DFT results

r2SCAN predicts that WC (P$\bar{6}$m2) (structure type WC, shear plane (0001), shear direction [1$\bar{1}$00], constant hydrostatic stress 2 GPa (tensile), other σ$_{ij}$ relaxed, τ and γ taken from the hydrostatic state) has a d(W–C) of the most stretched bond at shear strain γ = 0% of 2.203 Å, a d(W–C) of the most stretched bond at shear strain γ = 1.4% of 2.218 Å, a d(W–C) of the most stretched bond at shear strain γ = 3.5% of 2.244 Å, a d(W–C) of the most stretched bond at shear strain γ = 7% of 2.291 Å, a d(W–C) of the most stretched bond at shear strain γ = 10.5% of 2.352 Å and a d(W–C) of the most stretched bond at shear strain γ = 12.2% of 2.392 Å.